epsilon-molybdenum trioxide, 2D form, 2 monolayers / rev-vdW-DF2 / E_vac − E_CBM 6.99 eV [experiment: MoO3 (Pnma): electron affinity = 6.4 eV]
In6PN5(10-10) surface in P31m, 16.4 Å slab / r2SCAN meta-GGA / E_vac − E_CBM 4.61 eV
CGeSi4 in Imm2, (100) surface, 3.6 Å film / GGA-PBEsol / E_vac − E_CBM 4.17 eV
diamond cubic Si in Fd-3m, (111) surface, 18.8 Å film, hydrogen-capped / revPBE / E_vac − E_CBM 3.81 eV
titanium dioxide(10-11) surface in P6222, 7.8 Å slab / PW91 / E_vac − E_CBM 4.51 eV [experiment: TiO2 (rutile, P42/mnm): electron affinity = 4 eV]
GeSi2N4 in P21/m, (010) surface, 7.4 Å film / PBE+D3 / E_vac − E_CBM 4.68 eV
ferroelectric lithium tantalate(11-20) surface in R3c, 7.7 Å slab / GGA-PBE / E_vac − E_CBM 3.80 eV
GeSnO4(100) surface in Cmmm, 6.5 Å slab / HSE06@PBE / E_vac − E_CBM 7.01 eV